* perovskite SrTiO3 with 2 Y for Ti and 1 O vacancy in 4 formula units, lowest arrangement found, stress-free, space group Pm, pseudocubic axes a ≤ b ≤ c, single domain at 0 K and fixed strain: DFT (LDA) (remark: the same calculation in r2SCAN+rVV10 missed its lab check; omits the quantum motion that keeps real SrTiO3 non-polar) lowest principal static permittivity 15.9, middle principal static permittivity 18.5, highest principal static permittivity 25.5
* rutile TiO2 with 1 Mg_Ti and 1 V_O per 8-f.u. cell, lowest-energy config. found, (110) film, 0% biaxial strain, SG Cm, ideal rutile axes a ≤ b, single-domain, 0 K, const. strain: r²SCAN+rVV10 with PBEsol's Born charges and ε∞ (remark: this method missed its lab check; for one orientation of the dopants; the cell is polar, so this may be a frozen ferroelectric's response; undoped rutile TiO2 comes out much too soft) lowest principal static permittivity 66.1, middle principal static permittivity 69.2, highest principal static permittivity 101
* rutile TiO2 with 2 Sc for Ti and 2 Sb for Ti in 8 formula units, lowest arrangement found, stress-free, space group C2/m, the ideal rutile cell's axes a ≤ b, single domain at 0 K and fixed strain: r²SCAN+rVV10 with PBEsol's Born charges and ε∞ (remark: this method missed its lab check; undoped rutile TiO2 comes out much too soft) lowest principal static permittivity 31.8, middle principal static permittivity 35.3, highest principal static permittivity 59.2
* rutile TiO2 with 2 Al_Ti and 1 V_O per 8-f.u. cell, lowest-energy config. found, (110) film, 0% biaxial strain, SG Cm, ideal rutile axes a ≤ b, single-domain, 0 K, const. strain: DFT-PBEsol (remark: the same calculation in r2SCAN+rVV10 missed its lab check; undoped rutile TiO2 comes out much too soft) lowest principal static permittivity 28.2, middle principal static permittivity 29.4, highest principal static permittivity 78.4
* a (111) superlattice of perovskite SrTiO3 and CaTiO3, 2 and 2 cation planes in turn, stress-free, space group P-1, pseudocubic axes a ≤ b ≤ c, single domain at 0 K and fixed strain: DFT (LDA) (remark: the same calculation in r2SCAN+rVV10 missed its lab check; functionals disagree over twofold along one direction; functionals disagree on whether it's polar; omits the quantum motion that keeps real SrTiO3 non-polar) lowest principal static permittivity 244, middle principal static permittivity 271, highest principal static permittivity 338
* rutile TiO2 with 6 Sn for Ti in 8 formula units, one quasi-random cell, stress-free, space group Cm, the ideal rutile cell's axes a ≤ b, single domain at 0 K and fixed strain: r²SCAN+rVV10 with PBEsol's Born charges and ε∞ (remark: this method missed its lab check; functionals disagree over twofold along one direction; functionals disagree on whether it's polar; the cell is polar, so this may be a frozen ferroelectric's response; undoped rutile TiO2 comes out much too soft) lowest principal static permittivity 17.0, middle principal static permittivity 20.7, highest principal static permittivity 119
* Zr-alloyed SrTiO3 perovskite with 1 Zr on the Ti sublattice per 4 formula units, (111) film at +2% biaxial strain, space group P1, pseudocubic axes a ≤ b ≤ c, single domain at 0 K and fixed strain: DFT (LDA) (remark: the same calculation in r2SCAN+rVV10 missed its lab check; for one orientation of the dopants; the cell is polar, so this may be a frozen ferroelectric's response; omits the quantum motion that keeps real SrTiO3 non-polar) lowest principal static permittivity 46.4, middle principal static permittivity 86.7, highest principal static permittivity 120
* perovskite compound LaScO3, (111) film biaxially strained by -2%, P21/c structure, pseudo-cubic cell with a ≤ b ≤ c, single domain, clamped at constant strain, 0 K: DFT-PBEsol (remark: not checked against measurements) lowest principal static permittivity 27.0, middle principal static permittivity 29.7, highest principal static permittivity 29.8
* perovskite CaTiO3 with 2 substitutional Al_Ti and 1 V_O in 8 formula units, most favorable arrangement found, cell and ions relaxed, space group P1, pseudo-cubic axes with a ≤ b ≤ c, monodomain fixed-strain response at 0 K: r²SCAN+rVV10 with PBEsol's Born charges and ε∞ (remark: this method missed its lab check; a very soft mode makes the permittivity uncertain along one axis; the cell is polar, so this may be a frozen ferroelectric's response; r2SCAN+rVV10 overestimates undoped CaTiO3's permittivity) lowest principal static permittivity 60.6, middle principal static permittivity 75.8, highest principal static permittivity 285
* (Y, P) co-doped rutile TiO2 with 1 Y and 1 P on Ti sites in 8 formula units, lowest-energy configuration found, relaxed to zero stress, space group P1, ideal rutile axes with a ≤ b, single domain at 0 K and constant strain: r²SCAN+rVV10 with PBEsol's Born charges and ε∞ (remark: this method missed its lab check; the cell is polar, so this may be a frozen ferroelectric's response; undoped rutile TiO2 comes out much too soft) lowest principal static permittivity 38.1, middle principal static permittivity 43.5, highest principal static permittivity 52.8
* perovskite compound BaTiO3, (001) film at -1% biaxial strain, space group Cm, pseudocubic axes a ≤ b, single domain at 0 K and fixed strain: r²SCAN+rVV10 with PBEsol's Born charges and ε∞ (remark: this method missed its lab check; functionals give different space groups; the cell is polar, so this may be a frozen ferroelectric's response) lowest principal static permittivity 25.0, middle principal static permittivity 90.6, highest principal static permittivity 134
* (Sc, Nb) co-doped SrTiO3 perovskite (1 Sc and 1 Nb on Ti sites per 8 f.u.), most favorable arrangement found, cell and ions relaxed, space group P1, pseudo-cubic axes with a ≤ b ≤ c, monodomain fixed-strain response at 0 K: DFT-PBEsol (remark: the same calculation in r2SCAN+rVV10 missed its lab check; a very soft mode makes the permittivity uncertain along one axis; functionals disagree over twofold along one direction; functionals give different space groups; the cell is polar, so this may be a frozen ferroelectric's response; omits the quantum motion that keeps real SrTiO3 non-polar) lowest principal static permittivity 70.6, middle principal static permittivity 172, highest principal static permittivity 243
* TiO2 in the rutile structure with Te occupying 1 of the Ti sites in 8 formula units, stress-free, space group Cm, the ideal rutile cell's axes a ≤ b, single domain at 0 K and fixed strain: r²SCAN+rVV10 with PBEsol's Born charges and ε∞ (remark: this method missed its lab check; a very soft mode makes the permittivity uncertain along one axis; functionals disagree over twofold along one direction; functionals disagree on whether it's polar; the cell is polar, so this may be a frozen ferroelectric's response; undoped rutile TiO2 comes out much too soft) lowest principal static permittivity 160, middle principal static permittivity 202, highest principal static permittivity 970
* Ruddlesden-Popper form of Ca2TiO4, (001) film at -2% biaxial strain, space group Pbca, the ideal Ruddlesden-Popper cell's axes a ≤ b, single domain at 0 K and fixed strain: DFT-PBEsol (remark: the same calculation in r2SCAN+rVV10 missed its lab check) lowest principal static permittivity 20.0, middle principal static permittivity 58.3, highest principal static permittivity 78.1
* coherent, periodic multilayer of rock-salt-type MgO and BeO with layers parallel to (001), 3 and 1 cation planes in turn, stress-free, space group P21, pseudocubic axes a ≤ b, single domain at 0 K and fixed strain: r²SCAN+rVV10 with PBEsol's Born charges and ε∞ (remark: not checked against measurements; functionals disagree over twofold along one direction; functionals give different space groups; r2SCAN+rVV10 misses the rise in permittivity seen in real (Be,Mg)O films) lowest principal static permittivity 8.77, middle principal static permittivity 9.35, highest principal static permittivity 12.3
* indium-doped TiO2 anatase (2 In in place of titanium and 1 vacant oxygen site in 12 formula units), lowest-energy configuration found, relaxed to zero stress, space group P1, parent anatase axes with a ≤ b, single domain at 0 K and constant strain: DFT (LDA) (remark: the same calculation in r2SCAN+rVV10 missed its lab check) lowest principal static permittivity 21.4, middle principal static permittivity 35.5, highest principal static permittivity 43.8
* rutile TiO2 with 1 Hf for Ti in 8 formula units, (110) film clamped to the lattice of RuO2, space group P1, the ideal rutile cell's axes a ≤ b, single domain at 0 K and fixed strain: DFT (LDA) (remark: the same calculation in r2SCAN+rVV10 missed its lab check; a very soft mode makes the permittivity uncertain normal to the film; functionals disagree on how polar it is; for one orientation of the dopants; the cell is polar, so this may be a frozen ferroelectric's response; undoped rutile TiO2 comes out much too soft) lowest principal static permittivity 225, middle principal static permittivity 423, highest principal static permittivity 1070
* perovskite SrTiO3 with 4 Ca for Sr in 8 formula units, one quasi-random cell, (001) film at +2% biaxial strain, space group Pm, pseudocubic axes a ≤ b, single domain at 0 K and fixed strain: r²SCAN+rVV10 with PBEsol's Born charges and ε∞ (remark: this method missed its lab check; the perovskite cell's tilts and polarity may come from its cation order; for one orientation of the dopants; the cell is polar, so this may be a frozen ferroelectric's response; omits the quantum motion that keeps real SrTiO3 non-polar) lowest principal static permittivity 29.2, middle principal static permittivity 64.4, highest principal static permittivity 93.2
* perovskite SrHfO3, (001) film at +2% biaxial strain, space group Pnma, pseudocubic axes a ≤ b, single domain at 0 K and fixed strain: DFT (LDA) (remark: not checked against measurements) lowest principal static permittivity 26.2, middle principal static permittivity 31.7, highest principal static permittivity 42.4
* anatase TiO2 with 1 Nd for Ti and 1 F for O in 8 formula units, lowest arrangement found, stress-free, space group Cm, the ideal anatase cell's axes a ≤ b, single domain at 0 K and fixed strain: r²SCAN+rVV10 with PBEsol's Born charges and ε∞ (remark: this method missed its lab check; a very soft mode makes the permittivity uncertain along one axis; functionals disagree over twofold along one direction; the cell is polar, so this may be a frozen ferroelectric's response; its symmetry isn't settled) lowest principal static permittivity 24.7, middle principal static permittivity 35.5, highest principal static permittivity 193
* SrTiO3 in the perovskite structure with 2 La and 2 Ga substituting for Sr and Ti, respectively, per 8 f.u., one quasi-random cell, stress-free, space group Amm2, pseudocubic axes a ≤ b ≤ c, single domain at 0 K and fixed strain: DFT (LDA) (remark: the same calculation in r2SCAN+rVV10 missed its lab check; functionals disagree over twofold along one direction; functionals disagree on whether it's polar; the cell is polar, so this may be a frozen ferroelectric's response; omits the quantum motion that keeps real SrTiO3 non-polar) lowest principal static permittivity 94.6, middle principal static permittivity 163, highest principal static permittivity 220
* periodic (001) heterostructure of rutile-structured TiO2 and HfO2, 3 and 3 cation planes in turn, stress-free, space group Pm, the ideal rutile cell's axes a ≤ b, single domain at 0 K and fixed strain: DFT-PBEsol (remark: the same calculation in r2SCAN+rVV10 missed its lab check; functionals give different space groups; the cell is polar, so this may be a frozen ferroelectric's response; undoped rutile TiO2 comes out much too soft) lowest principal static permittivity 47.8, middle principal static permittivity 69.6, highest principal static permittivity 111
* Hf-substituted anatase TiO2 (4 Hf on Ti sites per 8 formula units), P21, one SQS relaxed to σij = 0, ideal anatase frame with a ≤ b, single domain, 0 K, constant strain: DFT (LDA) (remark: the same calculation in r2SCAN+rVV10 missed its lab check; a very soft mode makes the permittivity uncertain along one axis; the cell is polar, so this may be a frozen ferroelectric's response) lowest principal static permittivity 16.9, middle principal static permittivity 108, highest principal static permittivity 125
* periodic (110) heterostructure of rutile-structured TiO2 and GeO2, 1 and 1 cation planes in turn, stress-free, space group Pmm2, the ideal rutile cell's axes a ≤ b, single domain at 0 K and fixed strain: DFT-PBEsol (remark: the same calculation in r2SCAN+rVV10 missed its lab check; functionals disagree on whether it's polar; the cell is polar, so this may be a frozen ferroelectric's response; undoped rutile TiO2 comes out much too soft) lowest principal static permittivity 30.7, middle principal static permittivity 54.1, highest principal static permittivity 113